According to r2SCAN, Hg$_2$S$_2$O$_7$ (space group P2, monoclinic) has a mean atomic volume of 18.8 Å³ per atom.
According to r2SCAN, In$_3$N (space group R$\bar{3}$c, rhombohedral) has a heat of formation of 0.32 eV atom⁻¹.
According to r2SCAN, TeO3 (space group C2) has a heat of formation of -0.63 eV atom⁻¹. Experimentally, TeO3 (R-3c) has a formation enthalpy of -348 kJ/mol, or -0.902 eV/atom (298 K).
According to r2SCAN+U+rVV10, Cr$_2$SnO$_5$ (space group C2/c, monoclinic) has a heat of formation of -2.22 eV atom⁻¹.
At the r2SCAN level, TiSi$_3$ (space group P$\bar{1}$, triclinic) shows a mean atomic volume of 15.4 Å³ per atom.
At the r2SCAN+rVV10 level, NiRh$_4$Bi$_5$ (space group P$\bar{6}$m2, hexagonal) shows a mean atomic volume of 20.4 Å³ per atom.
At the r2SCAN+rVV10 level, SnGeO4 (space group Pbcn) shows a calculated bandgap of 2.49 eV.
According to r2SCAN, Hf2MnCo (space group P4/mmm) has a heat of formation of -0.22 eV atom⁻¹.
According to HSEsol, NiSbAs (space group Cc, monoclinic) has a calculated smallest direct gap of 1.07 eV, a calculated electronic band gap E$_g$ with SOC included of 0.76 eV, a volumetric mass density of 7.23 g/cc and a formation energy ΔE$_{cp}$ relative to the most competing phases of 112 meV atom⁻¹.
According to r2SCAN, MgMoCo (space group Pc, monoclinic) has a largest local moment of 1.94 μB and an abs((N_↑ − N_↓)/(N_↑ + N_↓)) at E$_F$ of 30 %.
At the r2SCAN level, YRhTiO$_5$ (space group Pbam, orthorhombic) shows a mean atomic volume of 11.3 Å³ per atom.
According to r2SCAN, MnBe$_2$ (space group P6$_3$/mmc, hexagonal) has a volumetric mass density of 4.32 g/cc, a formation energy ΔE$_{cp}$ relative to the most competing phases of -116 meV atom⁻¹, a crystal binding energy relative to isolated atoms of 3.85 eV atom⁻¹ and an electronic density of states at the Fermi level N(E$_F$) of 0.19 per eV per atom. Measurements on it find a density of 4.494 g/cm³ (X-ray density).